Computed values

non-crystalline SiO2 carrying 4.1 OH per nm² of surface, N atom (bonded to 2 C and Al) of intact adsorbed Al(NMe2)3, adsorbate coverage of 0.69 per nm² / HSE06 ΔSCF on r2SCAN+rVV10 geometries (remark: not checked against measurements; one small patch, and a learned potential made the glass; the surface is metastable, as it has a lower form; at best metastable, as a reacted form is lower) / ΔE_B(N 1s) relative to N bonded to 2 C and Al in Al(NMe2)3(g) -0.10 eV